Calculated properties

formula; symmetry; case; theory; atomic volume [Å^3/atom]
HfMoTiO6; Imm2; -; MACE-MPA-0 (machine-learned potential); 10.4
MnFe2Ni3; C2/m; -1% uniaxial strain along [100]; PBEsol; 10.6
Ir2GeSi; P21; -0.75% biaxial strain in the (001) plane; PET-MAD-S 1.6 (machine-learned potential); 13.9
SbGaAs2; Pm; -; PET-OMAD-S (machine-learned potential); 26.6